DFT results

## AuPt2Mg6 (P-3m1)
r2SCAN results
worst-axis resistivity scaling figure of merit ρ0 × λ: 19.3 ×10⁻¹⁶ Ω m²